Formula  Symmetry  Method  Fraction of the phonon thermal conductivity carried by interband tunneling at room temperature (r2SCAN BTE) [%]  κ$_{L}$,max/κ$_{L}$,min at room temperature (r2SCAN, BTE)  Smallest principal value of the lattice thermal conductivity tensor at room temperature calculated with the r²SCAN functional [W/m·K]  Mean relative phonon linewidth at room temperature (BTE, r2SCAN) [%]  r2SCAN BTE lattice thermal conductivity at room temperature, averaged over x, y and z [W/m·K]
tetragonal Al$_{4}$C$_{2}$SSe  I-4, tetragonal  Boltzmann equation in r²SCAN  0.29  1.07  32.6  0.35  33.41
orthorhombic CdMg$_{2}$S$_{2}$Se  Cmc2$_{1}$, orthorhombic  Boltzmann equation in r²SCAN  1.94  1.37  5.91  1.14  6.87